Crystal	Symmetry	Theory	Result
Cs<sub>2</sub>RbGdF<sub>6</sub>	Fm-3m	r2SCAN shifted to the HSE06 gap	onset of direct absorption at 10 per μm 9.30 eV; direct absorption at 589 nm 0.00 per μm; efficiency of an ideal solar cell 0.5 μm thick by direct absorption 0.0 %
Cs<sub>2</sub>TlMoF<sub>6</sub>	Fm-3m	r2SCAN+U shifted to the HSE06 gap	onset of direct absorption at 10 per μm 5.59 eV; direct absorption at 589 nm 0.00 per μm; efficiency of an ideal solar cell 0.5 μm thick by direct absorption 0.0 %
Fr2KBiF6	Fm-3m	r2SCAN shifted to the HSE06 gap + spin-orbit coupling	onset of direct absorption at 10 per μm 5.44 eV; direct absorption at 589 nm 0.00 per μm; efficiency of an ideal solar cell 0.5 μm thick by direct absorption 0.0 %
Cs4CaCd3Br12	Im-3m	r2SCAN+rVV10 shifted to the HSE06 gap	onset of direct absorption at 10 per μm 4.41 eV; direct absorption at 589 nm 0.00 per μm; efficiency of an ideal solar cell 0.5 μm thick by direct absorption 1.7 %
LaGaO3	Pm-3m	r2SCAN shifted to the HSE06 gap	onset of direct absorption at 10 per μm 5.48 eV; direct absorption at 589 nm 0.00 per μm; efficiency of an ideal solar cell 0.5 μm thick by direct absorption 0.0 %
CeVBr<sub>6</sub>	C2/m	r2SCAN+U+rVV10 shifted to the HSE06 gap	onset of direct absorption at 10 per μm 1.75 eV; efficiency of an ideal solar cell 0.5 μm thick by direct absorption 25.6 %
Rb<sub>2</sub>NaScI<sub>6</sub>	Fm-3m	r2SCAN+rVV10 shifted to the HSE06 gap	onset of direct absorption at 10 per μm 3.77 eV; direct absorption at 589 nm 0.00 per μm; efficiency of an ideal solar cell 0.5 μm thick by direct absorption 1.4 %
BaLa<sub>2</sub>O<sub>4</sub>	Fd-3m	r2SCAN shifted to the HSE06 gap	onset of direct absorption at 10 per μm 5.50 eV; direct absorption at 589 nm 0.00 per μm; efficiency of an ideal solar cell 0.5 μm thick by direct absorption 0.0 %
CsUCl<sub>4</sub>	C2/c	r2SCAN+U shifted to the HSE06 gap	onset of direct absorption at 10 per μm 0.87 eV; efficiency of an ideal solar cell 0.5 μm thick by direct absorption 25.5 %
AcFeO<sub>3</sub>	Pm-3m	r2SCAN+U shifted to the HSE06 gap	onset of direct absorption at 10 per μm 3.88 eV; direct absorption at 589 nm 0.00 per μm; efficiency of an ideal solar cell 0.5 μm thick by direct absorption 0.2 %
Y<sub>2</sub>Hf<sub>2</sub>O<sub>7</sub> pyrochlore	-	r2SCAN shifted to the HSE06 gap	onset of direct absorption at 10 per μm 6.50 eV; direct absorption at 589 nm 0.00 per μm; efficiency of an ideal solar cell 0.5 μm thick by direct absorption 0.0 %
cubic Cu<sub>3</sub>B<sub>7</sub>O<sub>13</sub>Cl boracite	-	r2SCAN shifted to the HSE06 gap	onset of direct absorption at 10 per μm 3.62 eV; direct absorption at 589 nm 0.00 per μm; efficiency of an ideal solar cell 0.5 μm thick by direct absorption 0.8 %